Formula & Space group & Case & Functional & Remark & Result \\
\hline
gallium(III) arsenide & F$\bar{4}$3m & ordered alloy with Mn substituting for 1 of 8 Ga atoms, neutral Ga$_7$MnAs$_8$ supercell, space group F$\bar{4}$3m, uniaxial tension along [111], all other stress components relaxed & RPBE & not checked against measurements; earlier instabilities weren't tested & ideal tensile strength (ITS, first local maximum in true stress) 9.42 GPa; engineering strain at the peak of the tensile stress–strain curve 15 %; change in ideal tensile strength relative to the pure host -1.5 % \\
bulk fcc Cu without defects & - & uniaxial tension normal to (11$\bar{1}$) at 0 K, lateral lattice fixed, no shear, minimal cell (slip suppressed) & RPBE & not checked against measurements & theoretical tensile strength (peak normal stress) 18.8 GPa \\
zirconium & P6$_3$/mmc & tensile loading in the [2$\bar{1}$$\bar{1}$0] direction, uniaxial stress state & DFT (r2SCAN) & this method missed its lab check & ideal tensile strength (ITS, first local maximum in true stress) 4.03 GPa; ideal strength to Young's modulus ratio 0.034 \\
Σ = 9 (221)[1$\bar{1}$0] symmetrical tilt boundary in fcc Ir & - & cutoff 450 eV, 76-site bicrystal, shortest transverse dimension 5.4 Å, GBs spaced 13 Å, strained in tension along the normal at 0 K with transverse lattice vectors frozen & RPBE & not checked against measurements; usually a few % past an instability & theoretical tensile strength (peak normal stress) 28.6 GPa \\
GaN & F-43m & in tension along [110], other stresses relaxed & RPBE & the same calculation in r2SCAN missed its lab check & ideal tensile strength (ITS, first local maximum in true stress) 29.2 GPa \\
molybdenum & Im$\bar{3}$m & ordered alloy with Ru substituting for 1 of 16 Mo atoms, neutral Mo$_{15}$Ru supercell, space group Pm-3m, uniaxial tension along [100], transverse stresses relaxed & DFT (PBEsol) & not checked against measurements; earlier instabilities weren't tested & ideal tensile strength (ITS, first local maximum in true stress) 26.0 GPa; engineering strain at the peak of the tensile stress–strain curve 11.2 %; change in ideal tensile strength relative to the pure host -13.7 % \\
InAs & F-43m & under a constant hydrostatic pressure of 8 GPa, in tension along [100], other stresses relaxed, stress and strain counted from the hydrostatic state & DFT (r2SCAN) & not checked against measurements; in r2SCAN an instability sets in before the peak & ideal tensile strength (ITS, first local maximum in true stress) 18.1 GPa; engineering strain at the peak of the tensile stress–strain curve 30 % \\
Mo3Al & Pm-3n & Cr3Si-type structure, in tension along [111], other stresses relaxed & RPBE & the same calculation in r2SCAN missed its lab check & ideal tensile strength (ITS, first local maximum in true stress) 30.2 GPa \\
TiB2 & P6/mmm & AlB2-type structure, in tension along [10-10], other stresses relaxed & DFT (r2SCAN) & this method missed its lab check & ideal tensile strength (ITS, first local maximum in true stress) 54.0 GPa; ideal strength to Young's modulus ratio 0.083 \\
zirconium oxide & Pca2$_1$ & polar orthorhombic, shortest axis b and longest a, tensile loading along [001] with the other five stress components relaxed & DFT (PBEsol) & the same calculation in r2SCAN missed its lab check; the functionals may not fail in the same way & ideal tensile strength (ITS, first local maximum in true stress) 21.4 GPa \\